Calculated properties

formula; symmetry; case; method; calculated VBM–CBM gap [eV]
lithium copper gallium selenide (LiCuGa2Se4); I-4, no. 82; ε_[110] = +0.75%, uniaxial; DFT-HSE06; 2.10